Computed values

compound & space group & theory & formation energy from the elements [eV per atom] \\
\hline
GaSiO3 & No. 162 & PBEsol & -2.35 \\
YMg4Pd & No. 63 & r²SCAN & -0.33 \\
Ag2CdSiSe2S2 & No. 5 & r2SCAN+rVV10 & -0.48 \\
Ba3Cu4As4 & No. 12 & r²SCAN & -0.72 \\